[PBEsol] Li2CdPbO4 [No. 65]: V/N = 11.4 Å3/atom
[r2SCAN] CdZrSi2O7 [No. 5]: a = 6.819 Å, b-axis lattice constant = 8.631 Å, c-axis lattice parameter = 4.737 Å, ρ = 4.537 g/cm³, average nearest-neighbor distance = 1.721 Å, conventional unit cell angle β = 102.5 degrees